Simulation summary

## Sc2Ge2Te5 (P-3m1), +0.5% uniaxial strain along [11-20]
rev-vdW-DF2 results
cell volume per atom: 28.6 Å3/atom

## ordered Ta₀.₅Nb₀.₅As₀.₂₅P₀.₇₅ (Pmm2), +2.4% axial strain along [100] at fixed cross-section
r2SCAN results
average nearest-neighbor distance: 2.562 Å
shortest Ta–neighbor distance in the first coordination shell: 2.556 Å
maximum first-shell Ta–neighbour separation r_max: 2.622 Å

## Ca₃BaO (Pm3̄m)
revPBE+D3(BJ) results
incompressibility: 26 GPa

## SnZnO2 (P21/m)
PBE+D3(BJ) results
unit cell dimension a: 4.809 Å
b-axis length: 3.436 Å
length of lattice vector c: 7.395 Å
D_calc: 5.959 g/cm³
average nearest-neighbor distance: 2.050 Å
β (conventional cell): 99.81 °